- ZnInAlTe4 in I-4: PBEsol Debye temperature from elastic wave velocities 191.0 K
- Hf6Nb2MoIn3 in Cmmm: PBEsol Debye temperature from elastic wave velocities 268.4 K
- Ga2Al4N3P3 in Cm: PBEsol Debye temperature from elastic wave velocities 574.0 K
- Pd3Cu2Ge in Cmmm: PBEsol Debye temperature from elastic wave velocities 331.7 K
- Ca3Zr2TiN6 in C2/m: PBEsol Debye temperature from elastic wave velocities 747.7 K
- ordered Mg0.5Cd0.5O in I-42d: PET-MAD-S 1.6 (machine-learned potential) Debye temperature from elastic wave velocities 342.8 K
- ZrTaN2 in P-3m1: PBEsol Debye temperature from elastic wave velocities 617.2 K
- CaZrPbO5 in P-1: SevenNet-l3i5 (machine-learned potential) Debye temperature from elastic wave velocities 370.5 K
- Rb2SnH6 in P-3m1: PBEsol Debye temperature from elastic wave velocities 248.9 K
- SrMgNI in P-6m2: PBEsol Debye temperature from elastic wave velocities 264.2 K
- RuRhGaGe in F-43m: PBEsol Debye temperature from elastic wave velocities 361.4 K
- ordered PdIn0.5Ga0.5 in Fm-3m: PBEsol Debye temperature from elastic wave velocities 181.5 K
- SnSi6C2Ge5 in R3m: PBEsol Debye temperature from elastic wave velocities 455.1 K
- ScGaAl2N4 in P3m1: PBEsol Debye temperature from elastic wave velocities 652.1 K
- NiWTe in P3m1: BEEF-vdW Debye temperature from elastic wave velocities 223.8 K
- CaAg2TiS4 in I-4: PBEsol Debye temperature from elastic wave velocities 142.3 K
- KAsS2 in P-3m1: PBEsol Debye temperature from elastic wave velocities 349.0 K
- YTiZr in P3m1: PBEsol Debye temperature from elastic wave velocities 241.1 K
- MgZn5Se4Te2 in P3m1: PBEsol Debye temperature from elastic wave velocities 238.1 K
- BaMg2SeS2 in Immm: PBEsol Debye temperature from elastic wave velocities 317.9 K
- La2CuGe in Fm-3m: PBEsol Debye temperature from elastic wave velocities 190.1 K
- NbSi in Pnma: PBEsol Debye temperature from elastic wave velocities 523.1 K
- Zr2GaC in R3m: PBEsol Debye temperature from elastic wave velocities 470.7 K
- Y2GeS in R-3m: HSE06 Debye temperature from elastic wave velocities 353.2 K
- MgMnSn in P4/nmm: PET-OMat-S (machine-learned potential) Debye temperature from elastic wave velocities 224.1 K
- Zn2Cd3HgO6 in P1: r2SCAN Debye temperature from elastic wave velocities 225.8 K
- Sn3Si2 in I41/amd: PBEsol Debye temperature from elastic wave velocities 262.1 K
- HgZn5S4Te2 in Cm: PBEsol Debye temperature from elastic wave velocities 254.1 K
- Rb2CaSnO4 in P2/m: MACE-MPA-0+D3(BJ) (machine-learned potential) Debye temperature from elastic wave velocities 394.4 K
- CaAuAg in Imm2: HSE06 Debye temperature from elastic wave velocities 161.9 K
- Hf2V2CN3 in Cmmm: PBEsol Debye temperature from elastic wave velocities 625.6 K
- LuSbO4 in C2/c: PBEsol Debye temperature from elastic wave velocities 452.8 K